Compound, Space group, System, Method, Remark, Result
Ti2ZnAl, P4/mmm, "(110) surface, 9.9 Å film", MS1, -, density of states within about 0.2 eV of the Fermi level 1.121 states/eV per atom
rhombohedral AuCrTe₂, #166, "(11-20)-oriented surface, 3.9 Å slab", PBEsol+SOC, -, "density of states within about 0.2 eV of the Fermi level 0.428 states/eV per atom; largest spin moment on one atom 3.177 μB; largest orbital moment on one atom, in size 0.016 μB"
Ti2W2CN, I-4m2, "(100) surface, 4.2 Å film", vdW-DF, -, density of states within about 0.2 eV of the Fermi level 0.744 states/eV per atom
triclinic Pd₁₃Si₂, #2, "(010)-oriented surface, 12.0 Å slab", WC, -, density of states within about 0.2 eV of the Fermi level 0.785 states/eV per atom
Co₂MoPt, -, "(100) surface slab, about 7 Å thick, with rhodium in place of the outermost cobalt", GGA-PBEsol, -, density of states within about 0.2 eV of the Fermi level 1.203 states/eV per atom; spin polarisation near the Fermi level -14.26 %; largest spin moment on one atom 1.016 μB
tetragonal AlCo₂NiPt₂, #99, "(110)-oriented surface, 5.7 Å slab", HSE03, -, density of states within about 0.2 eV of the Fermi level 0.353 states/eV per atom; spin polarisation near the Fermi level -8.14 %; largest spin moment on one atom 2.590 μB
hexagonal Ga₃PdRh₂Sc₃, #189, "(10-10)-oriented surface, 18.6 Å slab", r²SCAN, doubtful, density of states within about 0.2 eV of the Fermi level 0.656 states/eV per atom
tetragonal Cu₂HfSc₃, #99, "(110)-oriented surface, 9.0 Å slab", GGA-PBEsol, -, density of states within about 0.2 eV of the Fermi level 1.306 states/eV per atom; largest spin moment on one atom 0.000 μB
MoPt2, Immm, "(001) surface, 8.3 Å film", GGA-PBEsol, -, density of states within about 0.2 eV of the Fermi level 0.878 states/eV per atom
Y2SbTe, P4/mmm, -, HSE, -, density of states within about 0.2 eV of the Fermi level 0.321 states/eV per atom; mean Fermi velocity 8.289 10⁵ m/s
tetragonal CoCuLaP₂, #119, -, r²SCAN, doubtful: it relaxed to a cell whose proportions differ from the given one's by over 8%, density of states within about 0.2 eV of the Fermi level 0.664 states/eV per atom
tetragonal AgAl, #129, "(100)-oriented surface, 4.3 Å slab", TASK, doubtful, density of states within about 0.2 eV of the Fermi level 0.283 states/eV per atom